DFT results

ordered LiIn0.5Ga0.5Te2 [I-4]
functional: r²SCAN
electron effective mass: 0.27 m_0

K2AuI [Fm-3m]
functional: r²SCAN
electron effective mass: 0.43 m_0